Formula	Space group	Theory	Full-QHA α_V/3 at 300 K (PBEsol) [10⁻⁶/K]
orthorhombic ordered Ga0.2Al0.8	Cmcm	PBEsol, fully quasi-harmonic	27.0